DFT results

monoclinic TiLa$_{15}$Ba$_8$O$_{32}$ (C2/m), (001) slab by r2SCAN (remark: may be polar) → surface energy 0.70 J/m2
orthorhombic AlFe$_{14}$Ge (Cmmm), (001) slab by r2SCAN → surface energy 2.06 J/m2
cubic Na$_3$AsSe$_3$ (P2$_1$3), (100) slab by r2SCAN → surface energy 0.28 J/m2
Ag2CuSbSe4 (I-42m), (102) surface by r2SCAN+rVV10 → surface energy 0.38 J/m2